r²SCAN run on Nb2Ru3Ti (P4/mmm) finished: electronic density of states near the Fermi level (within about 0.4 eV) = 0.850 states/eV per atom
LDA run on silver indium telluride (C2/m) finished: electronic density of states near the Fermi level (within about 0.4 eV) = 0.490 states/eV per atom
r2SCAN+SOC run on Sc6Bi2SbS3 (C2/m) finished: electronic density of states near the Fermi level (within about 0.4 eV) = 0.488 states/eV per atom, ΔH_mix relative to Sc2BiS (R-3m) and Sc2SbS (R-3m) = 1.099 meV/atom
r²SCAN run on CuPt4 (I4/m) finished: electronic density of states near the Fermi level (within about 0.4 eV) = 1.045 states/eV per atom
LDA run on Ag3AuIn8 (Pm-3m) finished: electronic density of states near the Fermi level (within about 0.4 eV) = 0.332 states/eV per atom, G_VRH = 14.52 GPa, Hill-averaged Young's modulus = 40.72 GPa, ΔH_mix relative to AuIn2 (Fm-3m) and AgIn2 (Fm-3m) = 0.426 meV/atom, Poisson's ratio (Voigt–Reuss–Hill average) = 0.402, polycrystalline longitudinal sound velocity = 3.166 km/s
PBEsol run on Ni3AgAu2In6 (R-3), +3% biaxial strain in the (0001) plane finished: electronic density of states near the Fermi level (within about 0.4 eV) = 0.472 states/eV per atom, energy relative to the unstrained structure = 16.21 meV/atom, mean in-plane normal stress in the tension-positive convention = 4.288 GPa
HSE06 run on LaMgPdSi2 (F222) finished: electronic density of states near the Fermi level (within about 0.4 eV) = 0.215 states/eV per atom
PBEsol run on InNSc2Zr (P4/mmm) finished: electronic density of states near the Fermi level (within about 0.4 eV) = 0.529 states/eV per atom, ω_max(Γ) of the simulation cell = 523.8 cm^-1